DFT results

Crystal & Space group & System & Theory & Remark & Result \\
\hline
LaIr₃Ge₂ & #191 & (112̄1) surface plane, top layer half a plane of Ir, then LaIr₂Ge₂ & r²SCAN & - & surface energy 1.4 J/m² \\
VCr₂Ga & #40 & (011) surface plane, top layer half a plane of Cr, then VCrGa & r²SCAN & - & work function 4.2 eV \\
Fe₂Co₁₃ & #2 & (1̄13) surface plane, top layer Fe₂Co₁₃, then Fe₂Co₁₃ & r²SCAN & - & tensile surface stress averaged over directions 2.5 N/m \\
Ge₃Si₁₃ & #1 & Vac_{Ge}× defect, site 1a at 0.0 0.5 0.25, Ge-rich & r²SCAN & ends as Si on Ge's site beside a vacancy of Si & formation energy 3.6 eV \\
Hf₂ON₂ & #1 & Si_{N} defect, site 1a at 0.98 0.2 0.92 & r2SCAN with HSE06 band edges & further charges may be stable & transition level above valence band (+3/+1) 1.85 eV; transition level below conduction band (+3/+1) 1.32 eV; transition level above valence band (+1/-1) 2.26 eV; transition level below conduction band (+1/-1) 0.90 eV \\
Ca₃Cu₂Zn₂As₄ & #164 & Vac_{Cu} defect & r2SCAN with HSE06 band edges & Its formation energy is below zero at every Fermi level, so either the crystal takes up this defect in bulk, or a competing phase that would limit it isn't listed & transition level above valence band (0/-1) 0.01 eV; transition level below conduction band (0/-1) 0.66 eV \\
L10 FePt & P4/mmm & (101) surface, ending in FePt over FePt & r²SCAN & - & moment within spheres of topmost atoms (Pt) 0.42 μB; moment within spheres of topmost atoms (Fe) 3.44 μB \\
ZnP₄ & #92 & Se_{P} defect, site 8b at 0.01 0.9 0.13, in the growth that favours it most & r2SCAN with HSE06 band edges & further charges may be stable & formation energy with Fermi level at valence band top (charge +1) 0.31 eV; formation energy with Fermi level at valence band top (charge 0) 1.49 eV; formation energy with Fermi level at valence band top (charge -1) 2.54 eV \\
cubic BAs & F-43m & C on As's site next to a vacancy of B & HSE & - & transition level above valence band (0/-1) 0.59 eV; transition level below conduction band (0/-1) 1.23 eV; transition level above valence band (-1/-2) 1.11 eV; transition level below conduction band (-1/-2) 0.71 eV; transition level above valence band (-2/-3) 1.55 eV; transition level below conduction band (-2/-3) 0.28 eV \\
Mg₀.₄₈₉Zn₀.₅₁₁Te & #216 & statistically disordered mixed crystal & r2SCAN+rVV10 & - & mean nearest neighbour distances (Mg–Te) 2.77 Å; mean nearest neighbour distances (Zn–Te) 2.65 Å \\
half-Heusler MgCuBi & #216 & (111) surface plane, top layer half a plane of Mg, then Cu & r²SCAN & - & work function 3.2 eV \\
AlWO₄ & #12 & Cl_{O} defect, site 4i at 0.1 0 0.8 & r2SCAN with HSE06 band edges & further charges may be stable & zero phonon line (hole capture at charge 0) 1.52 eV; relaxation energy (hole capture at charge 0) 0.68 eV; mean phonon energy (hole capture at charge 0) 85 meV; lower bound on the Huang Rhys factor (hole capture at charge 0) 8.0; classical barrier to nonradiative capture (hole capture at charge 0) 0.26 eV; emission peak if radiative (hole capture at charge 0) 0.84 eV \\